crystal & space group & case & functional & result \\
\hline
MnPb₂ & I4/mcm, no. 140 & on the lattice of MnSn2 & HSE06 & electronic DOS in a window of about ±0.4 eV centered on the Fermi energy 0.445 states/eV per atom; spin polarization near the Fermi level -21.18 %; highest Gamma-point phonon wavenumber of the calculated cell 222.5 cm-1; maximum local spin moment 4.290 μB \\
Ba₂Sr₂P₂O & I4/mmm, no. 139 & -1% biaxial strain in the (001) plane & RS-DDH & theoretical smallest valence-to-conduction band gap at the same k-point 1.373 eV \\